1. Σ51 (551)[1-10] symmetric tilt grain boundary in bcc W: r2SCAN (remark: not checked against measurements; may depend on the cell's size) W<sub>sep</sub> 5.14 J/m2
2. CSL Σ3 symmetric tilt grain boundary on (112), tilt axis [1-10], in fcc Rh: r2SCAN (remark: not checked against measurements) W<sub>sep</sub> 4.25 J/m2
3. Σ5 (110)/(7-10)[001] asymmetric tilt grain boundary in bcc Mo: r2SCAN (remark: not checked against measurements) W<sub>sep</sub> 4.26 J/m2
4. (33-64) symmetric tilt boundary about the [1-100] axis in hexagonal close-packed Ru: r2SCAN (remark: not checked against measurements; a lower structure may exist; may depend on the cell's size) W<sub>sep</sub> 5.08 J/m2
5. Σ41 (443)[1-10] symmetric tilt grain boundary in fcc Cu: r2SCAN (remark: not checked against measurements; a lower structure may exist; may depend on the cell's size) W<sub>sep</sub> 2.77 J/m2
6. the fcc Ir(111) / 6.9 Si atoms per nm² / fcc Ir(111) junction, listed from the bottom up, close-packed rows parallel, the two leads aligned: RPBE (remark: the same calculation in r2SCAN missed its lab check; an idealized interface) W<sub>sep</sub> at the weakest cut 3.40 J/m2
7. the Σ7 (321)[-111] symmetric tilt grain boundary in CsCl-type RuAl: PBEsol (remark: not checked against measurements; the work of separation may be too high; may not be converged) W<sub>sep</sub> 4.10 J/m2